First-principles data

When AgSr₅ (P4/mmm) (+2% biaxial (100) strain at constant perpendicular cell length) is calculated with r2SCAN+SOC, the density of states within about 0.2 eV of the Fermi energy is 1.130 states/eV per atom.

When SnAg₄Au₅ (P3m1) is calculated with HSE06, the density of states within about 0.2 eV of the Fermi energy is 0.232 states/eV per atom.

We ran TPSS on VZrCN (R3m) (+0.5% uniaxial strain along [0001]) and found that its density of states within about 0.2 eV of the Fermi energy is 0.450 states/eV per atom, its average vF is 3.981 10⁵ m/s, its strain energy Es is 0.309 meV per atom and its uniaxial stress σ (positive in tension) is 1.970 GPa.

We ran PBEsol+SOC on GaPt₆Ge (I4̄2m) (under biaxial strain of +0.8% in the (001) plane) and found that its density of states within about 0.2 eV of the Fermi energy is 0.563 states/eV per atom.

We ran HSE06 on NiCoZr₂Si₂ (C2/m) (uniaxial [100] strain of -0.75%) and found that its density of states within about 0.2 eV of the Fermi energy is 0.361 states/eV per atom, its strain energy Es is 0.735 meV per atom and its uniaxial stress σ (positive in tension) is -2.227 GPa.

We ran PBEsol on Au3Ga2 (P-3m1) and found that its density of states within about 0.2 eV of the Fermi energy is 0.296 states/eV per atom.

We ran rMS-RPBEl on yttrium dicarbide (C2/c) and found that its density of states within about 0.2 eV of the Fermi energy is 0.242 states/eV per atom.

When yttrium monocarbide (Cmcm) (constrained to the YB lattice) is calculated with WC, the density of states within about 0.2 eV of the Fermi energy is 0.505 states/eV per atom and the average vF is 4.511 10⁵ m/s.

When Cu₄Ag₃Pt (Pmm2) is calculated with LDA, the density of states within about 0.2 eV of the Fermi energy is 0.249 states/eV per atom.

We ran mBEEF on CrCaF₆ (R3̄m) (constrained to the SrCrF₆ lattice) and found that its density of states within about 0.2 eV of the Fermi energy is 0.612 states/eV per atom, its spin polarisation in the vicinity of the Fermi level is 100 % and its maximum local spin moment is 2.087 μB.

When VAu3 (Pm-3m) (on the lattice of VPt3) is calculated with LDA, the density of states within about 0.2 eV of the Fermi energy is 0.973 states/eV per atom, the average vF is 2.395 10⁵ m/s, the spin polarisation in the vicinity of the Fermi level is 22.54 %, the C12 is 332.8 GPa, the C44 is 65.94 GPa and the maximum local spin moment is 2.329 μB.

We ran PBEsol on AuAlB₄ (P6/mmm) and found that its density of states within about 0.2 eV of the Fermi energy is 0.141 states/eV per atom.

We ran PBEsol+SOC on AsTe (Fm-3m) (-1% uniaxial strain along [001]) and found that its density of states within about 0.2 eV of the Fermi energy is 0.500 states/eV per atom, its average vF is 15.15 10⁵ m/s, its strain energy Es is 1.124 meV per atom and its uniaxial stress σ (positive in tension) is -1.479 GPa.

We ran PBEsol on PdNbTa (P4/nmm) (under biaxial strain of -3% in the (001) plane) and found that its density of states within about 0.2 eV of the Fermi energy is 0.706 states/eV per atom, its strain energy Es is 28.74 meV per atom and its half-trace of the in-plane stress tensor (compression negative) is -9.364 GPa.

When AuW₃ (Pm3̄n) (uniaxial [111] strain of +1.6%) is calculated with HSE06 (remark: doubtful), the density of states within about 0.2 eV of the Fermi energy is 0.600 states/eV per atom.

We ran r2SCAN on SnAuSb (F4̄3m) (remark: doubtful) and found that its density of states within about 0.2 eV of the Fermi energy is 0.299 states/eV per atom.